Within r2SCAN meta-GGA, cubic Lu3MgC (Pm-3m, cubic) is found to have a bulk elastic modulus of 77 GPa.
tetragonal LiPd4Cd3 (P4/mmm, tetragonal) (spin polarisation off) was studied in r2SCAN meta-GGA, where its bulk elastic modulus equals 115 GPa.
Within r2SCAN meta-GGA, LaNiBi (F-43m) is found to have a bulk elastic modulus of 77 GPa.
cubic Cs2BaHgCl6 (Fm-3m, cubic) was studied in r2SCAN+rVV10, where its bulk elastic modulus equals 27 GPa.
TlFeO3 (Pnma) was studied in r2SCAN meta-GGA, where its bulk elastic modulus equals 181 GPa.
Within r2SCAN meta-GGA, SmMnCoSi2 (I-4m2) is found to have a bulk elastic modulus of 108 GPa.
BaAl(BO3)F2 (P63/m) was studied in r2SCAN+rVV10, where its bulk elastic modulus equals 85 GPa.
Within DFT (PBE), orthorhombic CaReMnB6 (Imm2, orthorhombic) (spin polarisation off) is found to have a bulk elastic modulus of 226 GPa.